wurtzite AlN (P63mc), B on Al's site next to C on N's site, charge 0, spin 1/2, about C1 symmetry, nucleus: N with 4 Al at 1.87 to 1.90 Å, 3.04 Å from the atom with the most spin | HSE | isotropic part of the nitrogen-14 hyperfine tensor 6.65 MHz | ¹⁴N dipolar HFCC A_dip (A∥ = A_iso + 2A_dip) 2.79 MHz | ¹⁴N NQCC 0.36 MHz | asymmetry parameter of the electric-field-gradient (EFG) tensor 0.30 | Voronoi atomic spin population ρ 0.050 electrons | atomic s spin population ρ_s (PAW sphere) 0.003 electrons
hexagonal GaN, nitrogen self-interstitial next to iron substituting for gallium, charge -1, spin 3/2, about Cs symmetry, nucleus: N with 3 Ga at 1.91 Å and 1 Fe at 2.10 Å, 2.1 Å from the atom with the most spin | HSE | isotropic part of the nitrogen-14 hyperfine tensor 6.13 MHz | ¹⁴N dipolar HFCC A_dip (A∥ = A_iso + 2A_dip) 0.84 MHz | ¹⁴N NQCC -1.21 MHz | asymmetry parameter of the electric-field-gradient (EFG) tensor 0.05 | Voronoi atomic spin population ρ 0.065 electrons | atomic s spin population ρ_s (PAW sphere) 0.006 electrons
h-BN, carbon substituting for boron next to carbon substituting for boron, at the measured lattice, charge +1, spin 1/2, about C2v symmetry, nucleus: N with 1 C at 1.39 Å and 2 B at 1.46 to 1.47 Å, 1.39 Å from the atom with the most spin, mean of 2 alike | r²SCAN on HSE06 geometries (remark: in a test radical the isotropic part was over 25% off the all-electron value) | isotropic part of the nitrogen-14 hyperfine tensor 0.96 MHz | ¹⁴N dipolar HFCC A_dip (A∥ = A_iso + 2A_dip) 3.19 MHz